rhombohedral SrCu2Ge (R-3m) by DFT (r2SCAN) => resistivity from phonons at 300 K (in the basal plane) 16.91 μΩ cm, resistivity from phonons at 300 K (along c) 54.71 μΩ cm, electron-phonon coupling constant λ 0.480, electrons' mean free path at 300 K 7.884 nm
tetragonal ScRhZn2 (I4/mmm), on the lattice of ScRhCu2 by DFT-PBEsol => resistivity from phonons at 300 K (in the basal plane) 13.15 μΩ cm, resistivity from phonons at 300 K (along c) 15.53 μΩ cm, electron-phonon coupling constant λ 0.310, electrons' mean free path at 300 K 10.11 nm